First-principles data

Cl3 Tl1 Zn1 (Cmcm) was studied in DFT-r2SCAN, where its ΔH_f equals -1.28 eV/atom.

Within DFT-r2SCAN, B1 Cu1 S2 (P-4m2) is found to have a crystal density of 4.08 g/cm^3 and a cohesive energy (E_coh) of 4.35 eV/atom.